DFT results

MnCr2HfS6 (space group R3) | DFT (r2SCAN) | average QTAIM charge of Mn 1.31 e | average QTAIM charge of Cr 1.42 e | average QTAIM charge of Hf 2.25 e | average QTAIM charge of S -1.07 e
Na3LaTi2Nb2O12 (space group C2) | DFT (r2SCAN) | average QTAIM charge of Na 0.90 e | average QTAIM charge of La 2.17 e | average QTAIM charge of Ti 2.35 e | average QTAIM charge of Nb 2.85 e | average QTAIM charge of O -1.27 e
Ca₃Cu₄Zn₄ (space group Immm) | DFT (r2SCAN) | average QTAIM charge of Ca 1.40 e | average QTAIM charge of Cu -0.72 e | average QTAIM charge of Zn -0.32 e
CaBeSi₂O₆ (space group C2/c) | DFT (r2SCAN) | average QTAIM charge of Ca 1.63 e | average QTAIM charge of Be 1.77 e | average QTAIM charge of Si 3.34 e | average QTAIM charge of O -1.68 e
La₃AuN (space group Ima2) | r2SCAN+rVV10 | average QTAIM charge of La 1.35 e | average QTAIM charge of Au -2.23 e | average QTAIM charge of N -1.83 e
NbVW₆ (space group P4/mmm) | DFT (r2SCAN) | average QTAIM charge of Nb 0.81 e | average QTAIM charge of V 0.87 e | average QTAIM charge of W -0.28 e
Ti₂Ta₄C₃P₃ (space group C2/c) | DFT (r2SCAN) | average QTAIM charge of Ti 1.59 e | average QTAIM charge of Ta 1.71 e | average QTAIM charge of C -1.98 e | average QTAIM charge of P -1.36 e
CsPrSiTe4 (space group P21/m) | r2SCAN+rVV10 | average QTAIM charge of Cs 0.80 e | average QTAIM charge of Pr 1.78 e | average QTAIM charge of Si 0.95 e | average QTAIM charge of Te -0.88 e
Ba₂RuRhSi₂ (space group P4̄m2) | r2SCAN+rVV10 | average QTAIM charge of Ba 1.02 e | average QTAIM charge of Ru -0.99 e | average QTAIM charge of Rh -1.07 e | average QTAIM charge of Si 0.01 e
La₂Ni₂Ga (space group Immm) | DFT (r2SCAN) | average QTAIM charge of La 1.18 e | average QTAIM charge of Ni -0.83 e | average QTAIM charge of Ga -0.70 e
MnTaVO6 (space group P-31c) | r2SCAN+U | average QTAIM charge of Mn 1.68 e | average QTAIM charge of Ta 2.99 e | average QTAIM charge of V 2.37 e | average QTAIM charge of O -1.17 e
Cs₂CaCdCl₆ (space group Fm3̄m) | r2SCAN+rVV10 | average QTAIM charge of Cs 0.88 e | average QTAIM charge of Ca 1.58 e | average QTAIM charge of Cd 1.25 e | average QTAIM charge of Cl -0.77 e
HfOsSi (space group P6̄2m) | DFT (r2SCAN) | average QTAIM charge of Hf 1.73 e | average QTAIM charge of Os -1.32 e | average QTAIM charge of Si -0.40 e
MgZr₂Pd₃ (space group P4/mmm) | DFT (r2SCAN) | average QTAIM charge of Mg 1.56 e | average QTAIM charge of Zr 1.57 e | average QTAIM charge of Pd -1.57 e
Sr(XeF₂)₃(PF₆)₂ (space group C2/m) | r2SCAN+rVV10 | average QTAIM charge of Sr 1.77 e | average QTAIM charge of P 3.99 e | average QTAIM charge of Xe 1.30 e | average QTAIM charge of F -0.76 e
CaZn2BiSb (space group P3m1) | r2SCAN+rVV10 | average QTAIM charge of Ca 1.41 e | average QTAIM charge of Zn 0.36 e | average QTAIM charge of Bi -1.03 e | average QTAIM charge of Sb -1.10 e
AgPd₄O₈ (space group R3̄m) | DFT (r2SCAN) | average QTAIM charge of Ag 0.84 e | average QTAIM charge of Pd 1.41 e | average QTAIM charge of O -0.81 e
Ca8Pt2Zn (space group Cm) | DFT (r2SCAN) | average QTAIM charge of Ca 1.14 e | average QTAIM charge of Pt -3.32 e | average QTAIM charge of Zn -2.48 e
YCuW₂O₈ (space group P2/c) | DFT (r2SCAN) | average QTAIM charge of Y 2.33 e | average QTAIM charge of Cu 0.95 e | average QTAIM charge of W 3.05 e | average QTAIM charge of O -1.17 e
Sc₃ZrPt₁₂ (space group P4/mmm) | DFT (r2SCAN) | average QTAIM charge of Sc 1.72 e | average QTAIM charge of Zr 1.95 e | average QTAIM charge of Pt -0.59 e
ZnGa8Al2 (space group C2/m) | DFT (r2SCAN) | average QTAIM charge of Zn -0.04 e | average QTAIM charge of Ga -0.19 e | average QTAIM charge of Al 0.80 e
Ca2ScPuO6 (space group P21/c) | r2SCAN+U | average QTAIM charge of Ca 1.59 e | average QTAIM charge of Sc 2.10 e | average QTAIM charge of Pu 2.56 e | average QTAIM charge of O -1.31 e
Mg₂BeCl₆ (space group C2/c) | r2SCAN+rVV10 | average QTAIM charge of Mg 1.73 e | average QTAIM charge of Be 1.73 e | average QTAIM charge of Cl -0.86 e
SrAgScSe₂S (space group Cmcm) | DFT (r2SCAN) | average QTAIM charge of Ag 0.19 e | average QTAIM charge of Sr 1.54 e | average QTAIM charge of Sc 1.83 e | average QTAIM charge of Se -1.18 e | average QTAIM charge of S -1.20 e